DFT results

HSE06 hybrid DFT predicts that a Si dangling bond with three Si back-bonds in the near-interface region of Si(001) covered by HfSiO$_{4}$ (0.6 Å into the Si from interface 1, the upper (001) face of Si against HfSiO4, total charge 0, reaction: Si-H + H2O → Si-OH + H2) (remark: one path at one site in one model; not checked against measurements) has a forward activation energy of 2.18 eV, an activation energy of the reverse reaction of 1.51 eV and an energy change of the reaction (products minus reactants) of 0.67 eV.

ωB97M-V//ωB97X-D3(BJ) predicts that the bimolecular gas-phase exchange reaction SiH$_{3}$N(CH$_{3}$)$_{2}$ + In(CH$_{3}$)$_{3}$ → SiH$_{2}$(CH$_{3}$)(N(CH$_{3}$)$_{2}$) + InH(CH$_{3}$)$_{2}$ (remark: not checked against measurements) has a Δ‡H at 298 K (singlet PES, referenced to separated reactants) of 84.7 kJ mol⁻¹.

DD-RSH-CAM gives Al-site Au ($\mathrm{Au_{Al}}$) in In$_{3}$AlAs$_{4}$ (space group #215) (ordered alloy) (remark: may be too deep; a lower state may be missing) a zero-phonon line for electron capture in charge state 0 of 0.67 eV.

transition-state theory on RPBE//r2SCAN+rVV10 predicts that the etch step (*O)Si(CH3)3 + HF(g) + NH3(g) → *OH + NH3(g) + SiF(CH3)3(g) (HF breaking the last Si-O back bond, with NH3 as the proton's relay) on α-cristobalite SiO2(101) with 2.4 OSiMe3 and 2.4 OH per nm² (1.63 nm² cell) (remark: r2SCAN+rVV10 missed its lab check on barriers) has a log10 of the unimolecular rate constant in s⁻¹ at 25 °C, adsorbed state to transition state of -9.1, a log10 of the unimolecular rate constant in s⁻¹ at 250 °C, adsorbed state to transition state of 0.1 and a log10 of the unimolecular rate constant in s⁻¹ at 600 °C, adsorbed state to transition state of 5.0.

rev-vdW-DF2 with HSE06 band edges predicts that an interstitial W atom ($\mathrm{W_{i}}$) in B-Nb$_{2}$O$_{5}$ (space group #15) (each chemical potential set to the energy per atom of the pure element) (remark: a lower state may be missing; an unsure finite-size correction; the guest may have taken a host atom's site; not checked against measurements) has an energy of defect formation with the Fermi level at the gap centre of -4.73 eV and a defect charge state q (E$_{F}$ at midgap) of 6 e.

B3LYP-D4/C-PCM predicts that the first transition state in the aqueous cleavage of the Si-O bond of SiF3-OAl(OH)3⁻ (a cluster model of a silicate of Al) by HF2⁻ (3 further explicit waters, etchant at 1 mol/L, associative path; at this point: Si-F forms) (remark: continuum solvation is poor at so high a charge) has a distance between the central Si and the leaving O of 1.570 angstrom, an imaginary-mode frequency ν$_{i}$ (magnitude) of 87 cm^-1, an interatomic distance r(Si-F) for the developing bond of 2.477 angstrom and an angle between the forming bond and the leaving-group bond of 83 deg.

r2SCAN-D4//ωB97X-D3(BJ) predicts that the gas-phase dissociation MnCp(CO)2(PH3) → MnCp(CO)2 + PH3 (remark: not checked against measurements; the double hybrid and the other functionals disagree; a ground state's spin is unsure) has an energy required to break the bond at T = 0 K of 1.73 eV.

r2SCAN meta-GGA predicts that Ni substituting for Mo at the coincidence interface of tetragonal MoSi2(110) with Ti-terminated TiN(111) (most stable site, one solute atom per 0.71 nm², matched at 4:9 surface cells, rotated by 0.1°, TiN strained by 0.9% and 0.6%) (remark: an idealized interface, with no sites tried inside the TiN) has a shortest Ni-Si distance from the solute of 2.28 angstrom, a shortest Ni-Ti distance from the solute of 2.61 angstrom, a shortest Ni-Mo distance from the solute of 2.93 angstrom, a Bader charge of the nickel solute of -0.68 e, a Hirshfeld spin moment of the Ni solute of 0.00 Bohr magnetons and an atomic volume of the Ni solute (Voronoi) of 12.6 Å3.